First-principles data

Formula & Symmetry & System & Functional & Remark & Result \\
\hline
thallium bismuth diselenide & R-3m & - & PW91 & doubtful: the gap is so narrow that the bands may be inverted & harmonic mean of the directional hole effective masses 0.145 m0 \\
Mg2CdSnO4 & Pm & P = 2 GPa & rev-vdW-DF2 & - & harmonic mean of the directional hole effective masses 0.534 m0 \\
ordered Sc0.25Al0.75N & Cm & - & r²SCAN & - & harmonic mean of the directional hole effective masses 2.740 m0 \\
CaTiO2Se & P3m1 & - & r²SCAN & - & harmonic mean of the directional hole effective masses 0.583 m0 \\
MgCd2Se3 & Imm2 & - & PBEsol+D3(BJ) & - & harmonic mean of the directional hole effective masses 0.283 m0 \\
ZnN2H4Se & P21 & - & GGA-PBEsol & - & harmonic mean of the directional hole effective masses 0.538 m0; Hill-averaged shear modulus GH 13.59 GPa; E_Hill 34.16 GPa; Poisson's ratio νH in the Hill approximation 0.257; speed of sound (longitudinal, polycrystalline) 3.528 km s⁻¹ \\
Ag2LiScCl6 & Fm-3m & - & GGA-PBEsol & - & harmonic mean of the directional hole effective masses 1.370 m0 \\
K2NaGaP2 & Ibam & uniaxial strain ∥ [010]: +3%, transverse dimensions constant & revPBE & doubtful & harmonic mean of the directional hole effective masses 1.877 m0 \\
ordered Mg0.5Zn0.5O & Pmc21 & uniaxial strain ε = -0.8% along [100] & GGA-PBEsol & doubtful & harmonic mean of the directional hole effective masses 1.010 m0 \\
PbMnCl2I2 & - & isolated sheet, ε_biax = +4.8% in plane & PBEsol+U & doubtful & harmonic mean of the directional hole effective masses 1.104 m0 \\
Al6As5Sb & Cm & - & WC & - & harmonic mean of the directional hole effective masses 0.274 m0 \\
Pb3GeSSe2Te & - & isolated sheet, uniaxial strain of -0.75% parallel to the shortest primitive vector & GGA-PBE & doubtful & harmonic mean of the directional hole effective masses 0.338 m0 \\
ordered Sn0.25Si0.75O2 & R3m & - & GGA-PBEsol & - & harmonic mean of the directional hole effective masses 2.175 m0 \\
ordered Zr0.5Ti0.5O2 & I-4m2 & uniaxial strain ε = -3% along [001] & GGA-PBE & - & harmonic mean of the directional hole effective masses 2.362 m0; energy relative to the unstrained structure 4.756 meV/atom; axial stress under uniaxial loading (tensile positive) -3.734 GPa \\
Sr2HfTiO6 & Amm2 & -1.6% biaxial strain in the (001) plane & GGA-PBE & doubtful & harmonic mean of the directional hole effective masses 1.353 m0 \\
La3Ti2N3O4 & I-4m2 & uniaxial strain ∥ [001]: -1.5%, transverse dimensions constant & GGA-PBE & - & harmonic mean of the directional hole effective masses 0.545 m0 \\